Calculated properties

sample 10 of the Si₀.₅Ge₀.₅/amorphous Ti₀.₅₀(Si,Ge)0.50 junction with Si replaced by In at site 3 of plane 2 (neighbour shell of 1 Ti, 1 Ge and 3 Si) / r2SCAN (unrelaxed, spin orbit: False) / segregation energy from the bulk -0.38 eV / shift of the electron barrier 0.153 eV
substitutional Ga on Si site 11 (6 Ti and 3 Si neighbors) in the film of the amorphous Ti₀.₅₀Si₀.₅₀/Si contact (sample 15) / PET-MAD (a learned potential, unrelaxed) / segregation energy from the bulk 0.0554 eV